We ran DFT-PBEsol on VRhAu (space group I4mm) (at the lattice parameters of NbRhAu) and found that its theoretical E_gap is 0.00 eV.